First-principles data

- GeBiInTe₄ [P2]: DFT-LDA formation energy from the elements -0.1 eV atom⁻¹
- scandium aluminum indium nitride Sc₂AlInN₄ [Imma], at a pressure of 3 GPa: PET-OMat-S (machine-learned potential) cell volume per atom 11 Å3/atom
- ScNbN₂Br₂, sheet: HSE06 hybrid DFT (remark: doubtful) ionization potential 7.5 eV
- cadmium cobalt zinc oxide CdCo₂Zn₇O₁₀ [P3m1]: PBE+U cell volume per atom 13 Å3/atom
- MgZnSi₂N₄ [P2₁], under uniaxial strain of -4.5% in the [001] direction, other dimensions fixed: DFT (PBE) (remark: doubtful) hole effective mass m_h* harmonically averaged over directions 1.418 m0
- bismuth vanadium sulfide BiVS₄ [P6̄m2], uniaxial strain ε = -1.2% along [11̄00]: PBE+D3(BJ) mean transverse normal strain 0.546 %
- titanium(III) fluoride, sheet, biaxially strained in plane by +1%: MACE-MPA-0 (machine-learned potential) energy difference ΔE with respect to the unstrained lattice 0.291 meV atom⁻¹, average in-plane stress (tensile positive) 0.173 N/m
- B1 zinc(II) oxide, +1% (001) biaxial strain: DFT (PBE) calculated lowest direct bandgap 2.001 eV; vs lab value: unstrained ZnO (P63mc): band gap 3.2 eV (300 K)